La2WMoO6 (P21/c) by r2SCAN+U -> ΔHf -2.86 eV per atom
In18RuMoReO36 (P3) by HSEsol -> ΔHf -1.64 eV per atom
Ba4As2Te (Pnma) by r2SCAN+rVV10 -> ΔHf -1.57 eV per atom
Li6TlLa3Te8 (P-3m1) by r2SCAN+rVV10 -> ΔHf -1.34 eV per atom
BaIrSi (P213) by r2SCAN -> ΔHf -0.75 eV per atom
FeAl3 (P42/mnm) by r2SCAN -> ΔHf -0.21 eV per atom [experimental value: FeAl3 (C2/m): formation enthalpy -25 kcal/mol (298 K)]
CaMo3S4 (P-1) by r2SCAN+rVV10 -> ΔHf -1.17 eV per atom
Cd2OsO6 (P42/mnm) by r2SCAN -> ΔHf -1.05 eV per atom
SrPt2As2 (I4/mmm) by r2SCAN -> ΔHf -0.74 eV per atom
Pd3Ga7 (Im-3m) by r2SCAN -> ΔHf -0.42 eV per atom
Bi2Mg5NiO9 (Aem2) by PBE0 -> ΔHf -2.12 eV per atom
CuZnPS4 (I-4) by r2SCAN -> ΔHf -0.52 eV per atom
YCo2Ga (Pmma) by r2SCAN -> ΔHf -0.34 eV per atom
LiCa6LaTi8O24 (Pm) by r2SCAN -> ΔHf -3.42 eV per atom
Sr5Ir4As4Br2F4 (I4/mmm) by r2SCAN -> ΔHf -2.12 eV per atom
Bi10MnTe7 (P3m1) by r2SCAN+rVV10 -> ΔHf -0.20 eV per atom